formula; system; method; remark; result
reaction cyclo[CH2CHCHCHCHCH]* → C6H6* + H* on Si-terminated hexagonal MoSi2(10-11); -; optB88-vdW//rev-vdW-DF2; not checked against measurements; energy change of the surface reaction, each species adsorbed on its own -0.50 eV
amorphous In-Ga-Zn oxide (In:Ga:Zn = 3:1:1); "In atom (neighbours O at 2.13, 2.14, 2.18, 2.22 and 2.29 Å; H at 1.91 Å; nearest metal Zn at 3.09 Å; 1.91 Å from the defect) at an O vacancy holding one H (charge +1; as H on metal; the missing O was bonded to 3 In; nearest metals In at 2.0 Å, In at 2.1 Å, In at 2.2 Å, In at 3.2 Å and Ga at 3.6 Å)"; HSE06 on r2SCAN geometries; "such values missed their lab check, which had only other elements; a learned potential made the glass"; "C_Q(¹¹⁵In) -186 MHz; EFG tensor asymmetry 0.39"